We ran DFT-r2SCAN on Al5AsSb4 (Imm2) and found that its largest Sb–ligand distance in the first coordination shell is 2.680 Å.
When Ag3AuSn (Cm) is calculated with r²SCAN+rVV10 (remark: doubtful: it includes the strain energy of another functional's geometry), the formation energy referenced to the I4/m phases of Ag<sub>4</sub>Sn and Au<sub>4</sub>Sn is -35.54 meV atom⁻¹.
We ran DFT-HSE06 on Al<sub>4</sub>As<sub>3</sub>BSb<sub>2</sub> (R3m) (pressure: 2 GPa) and found that its V/N is 23 Å^3/atom.
We ran SG4 on In<sub>3</sub>La<sub>4</sub>Ni (Pmm2) and found that its V/N is 29 Å^3/atom.
When NbRuNiCu (Pmmm) is calculated with optB88-vdW, the V/N is 14 Å^3/atom.
When Bi<sub>2</sub>MgTe<sub>4</sub> (R-3m) (+1.2% shear deformation between [0001] and [1-100]) is calculated with DD-r²SCANH, the computed minimum direct band gap is 1.240 eV.
When Al<sub>4</sub>As<sub>3</sub>GaN<sub>2</sub> (I-4m2) is calculated with rVV10, the V/N is 18 Å^3/atom.
We ran DFT-r2SCAN on VMo2CrO6 (R3) (at 6 GPa) and found that its volume change is -2.146 %.
We ran PET-OMat-S (machine-learned potential) on Cd6SeTe5 (P-4m2) and found that its formation enthalpy is -0.5 eV/atom.
We ran r²SCAN-L on Cu<sub>2</sub>GeHgS<sub>2</sub>Te<sub>2</sub> (Fmm2) (ε<sub>biax</sub> = +1.6% in the (010) plane) and found that its DOS within ~0.2 eV of E<sub>F</sub> is 0.142 states/eV per atom, its strain energy is 3.894 meV atom⁻¹ and its mean biaxial stress (tension positive) is 1.628 GPa.
When WMoN (P4/nmm) is calculated with r²SCAN+SOC, the DOS within ~0.2 eV of E<sub>F</sub> is 0.405 states/eV per atom.
When Pb2SSe (C2/m) is calculated with DFT-r2SCAN (remark: doubtful), the hole effective mass (harmonic mean over directions) is 0.145 m_e.